Simulation summary

Q: What does transition-state theory on HSE06-D3(BJ)//r2SCAN+rVV10 with a ωB97M-V cluster correction give for the etch step (*Si)2(*SiH)CF + HF(g) → (*Si)2CHF + *SiHF (HF breaking the C-Si dimer bond; C in place of the reacting Si atom) on silicon (100) surface in the 2×1 reconstruction with one hydrogen atom at each end of every dimer (computational cell spanning 1.18 nm² in the surface plane) (remark: r2SCAN+rVV10 missed its lab check on barriers)?
A: The base-10 logarithm of the reaction rate in s⁻¹ per unoccupied site, starting from the gaseous reactant at 1 Torr and 25 °C is -23.8, the base-10 logarithm of the reaction rate in s⁻¹ per unoccupied site, starting from the gaseous reactant at 1 Torr and 250 °C is -12.1, the base-10 logarithm of the reaction rate in s⁻¹ per unoccupied site, starting from the gaseous reactant at 1 Torr and 600 °C is -5.8, the log10 of the elementary-step rate constant in s⁻¹ from the adsorbed state at T = 25 °C is -18.3 and the log10 of the elementary-step rate constant in s⁻¹ from the adsorbed state at T = 250 °C is -5.0.

Task: estimate the transition-state theory on RPBE//r2SCAN+rVV10 result for the reaction Ge2H6(g) → GeH3* + GeH3* (dissociative adsorption) at the two atoms of one dimer (bare Si and bare Si) on Si0.25Ge0.75(001)-(2×1) with H background coverage around the reaction site (cell cross-section 2.51 nm² parallel to the surface) (remark: r2SCAN+rVV10 missed its lab check on barriers; a lower path may exist; one random arrangement of the alloy).
Answer: log₁₀ of the rate of crossing the barrier from the gas, per free site, in s⁻¹, at p = 1 Torr and T = 300 °C -4.9, log₁₀ of the rate of crossing the barrier from the gas, per free site, in s⁻¹, at p = 1 Torr and T = 400 °C -3.9 and log₁₀ of the rate of crossing the barrier from the gas, per free site, in s⁻¹, at p = 1 Torr and T = 500 °C -3.2